Calculated properties

Q: What does r2SCAN + T-matrix and Boltzmann transport give for a niobium substitutional in Ge (charge +1, Nb relaxed off the site, like an interstitial beside a vacancy, no free-carrier scattering, 1e20 defects/cm³) (remark: this method missed its lab check on dopants that give free carriers; rough, as its electronic state depends on the k-points)?
A: The lattice thermal conductivity (LTC) at T = 200 K is 40.3 W/m·K, the lattice thermal conductivity (LTC) at T = 400 K is 23.4 W/m·K and the lattice thermal conductivity (LTC) at T = 600 K is 17.0 W/m·K.

Task: estimate the harmonic transition-state theory on RPBE//rev-vdW-DF2 result for SiF4* ⟶ SiF3* + F* on the Si-terminated ZrSi2(021) surface (c < a < b) (remark: DFT didn't follow the whole path).
Answer: log10 of the forward rate constant in s⁻¹ at 200 °C 5.4, log10 of the forward rate constant in s⁻¹ at 300 °C 6.5, log10 of the forward rate constant in s⁻¹ at 400 °C 7.2, common logarithm of the rate constant of the back reaction in s⁻¹ per site, at 300 °C and unit coverages 3.5 and reactive sticking coefficient at 300 °C (log10) -9.3

Q: What does GGA-PBEsol give for the band of the Mo-C stretch of CH3 bonded to In and Mo (one mode per cell) at the reacting site after the step InMe3 → InMe2* + Me* on bare molybdenum (110) substrate (1.1 nm² cell) (remark: the product may have lower forms)?
A: The mean length of the bonds involved in the stretch is 2.213 Å.

Q: What does r²SCAN give for an O atom (bonded to 1 Ga and 2 Zn; 3.42 Å from the defect) at interstitial H (charge -1; as a hydroxyl; nearest metals Zn at 2.5 Å, Zn at 2.5 Å, Ga at 2.6 Å, Ga at 2.6 Å and Ga at 2.9 Å) in a-In–Ga–Zn–O with cation ratio In:Ga:Zn = 1:2:1 (remark: not checked against measurements; a learned potential made the glass; metals trap two of the electrons, and in HSE06 such forms are almost never as stable as charge +1; includes a lasting rearrangement of the glass; without the cell's charged background, about 0.2 eV higher per unit of positive charge; with the core hole its sign may differ)?
A: The initial-state O 1s core-level shift (CLS) from the mean O binding energy in the defect-free film is 0.11 eV and the O 1s binding energy shift in the initial-state approximation, relative to the same atom without the defect is 0.03 eV.

Q: What does rev-vdW-DF2 give for HBr adsorbed on Si-terminated Mo3Si(110) precovered with 7.4 Br per nm² (1.35 nm² cell)?
A: The q_ads (Bader) is -0.02 e, the change in work function due to adsorption is 0.17 eV and the highest harmonic vibrational frequency of the adsorbate is 2286 cm^-1.

Task: estimate the HSE06 result for the complex formed by a selenium substitutional and interstitial nickel in Si (net spin 1 μB at charge +1 and 0 μB at charge 0) (remark: such energies were too low in their lab check).
Answer: Eem for electron capture at q = +1 (vertical, if radiative) 0.29 eV, vertical photoionisation energy for electron release from charge state 0 0.39 eV, vertical transition energy for radiative hole capture, initial charge state 0 0.75 eV and vertical photoionization energy for hole emission from charge state +1 0.85 eV

Task: estimate the PBEsol on HSE06 geometries result for Cl on C's site next to P on C's site in 4H-SiC in P63mc (4H polytype, charge -1, spin 1/2, on the hexagonal site of C and the quasi-cubic site of C, about C1 symmetry, nucleus: C with 4 Si at 1.84 to 1.89 Å, 1.84 Å from the atom with the most spin) (remark: probably depends on the cell's size).
Answer: ¹³C isotropic hyperfine parameter a_iso 18.8 MHz, ¹³C anisotropic hyperfine parameter b (A∥ = a + 2b) 1.44 MHz and Voronoi spin population of the atom 0.024 electrons

Task: estimate the ωB97M-V/SMD//B3LYP-D4 result for Ga-O bond cleavage by HF in aqueous solution in Ga(OH)2(H2O)-OZn(OH)(H2O)2 (a cluster model for In, Ga, Zn or Sn oxides such as IGZO or ITO) (3 further explicit waters, etchant at 1 mol/L, a path on which the metal first binds the new group) (remark: this method missed its lab check; includes the metal's uptake of water; the metal may hold too few waters; forms with a further bridge, which can be much lower, were left out).
Answer: relative electronic energy of the pre-reactive complex (separated reactants set to zero) -107.9 kJ mol⁻¹ and electronic energy change from the separated reactants to the first transition state (forming the Ga-F bond) -82.9 kJ mol⁻¹